Simulation summary

RPBE predicts that a (010)-oriented surface of PtSnTe in Pca2₁, orthorhombic (slab: large) has an oxygen adsorption energy calculated with the RPBE functional of 1.47 eV, a RPBE-calculated adsorption energy E_ads for CO of -0.63 eV and a RPBE adsorption energy difference ΔE_O − ΔE_CO of 2.11 eV.
RPBE predicts that a (001)-oriented surface of LiRh₃O₆ in C2/m, monoclinic (remark: relaxed again to a c axis 12% longer than its try's) has an oxygen adsorption energy calculated with the RPBE functional of 3.54 eV.
RPBE predicts that a (001)-oriented surface of ScTaN in P4/nmm, tetragonal (slab: large) has an oxygen adsorption energy calculated with the RPBE functional of 1.17 eV.
RPBE gives a (001)-oriented surface of Ti₇Rh₁₀Ga₃ in Cm, monoclinic an oxygen adsorption energy calculated with the RPBE functional of -0.61 eV, a RPBE-calculated adsorption energy E_ads for OH of -1.11 eV and a RPBE adsorption energy difference ΔE_O − ΔE_OH of 0.50 eV.
RPBE gives Ni2GeAs in P-6m2 (slab: large) (remark: +0.62 eV on another face) an oxygen adsorption energy calculated with the RPBE functional of 0.98 eV.
RPBE predicts that Sc₂TiN₃ in C2/m, monoclinic has an oxygen adsorption energy calculated with the RPBE functional of 0.03 eV.
RPBE predicts that a (001)-oriented surface of Co₃Pt in P2/m, monoclinic (slab: large) has an oxygen adsorption energy calculated with the RPBE functional of 0.95 eV.
RPBE predicts that a (001)-oriented surface of V₃Ni₁₀Ga in C2/m, monoclinic has an oxygen adsorption energy calculated with the RPBE functional of 0.65 eV, a RPBE-calculated adsorption energy E_ads for CO of -1.21 eV and a RPBE adsorption energy difference ΔE_O − ΔE_CO of 1.86 eV.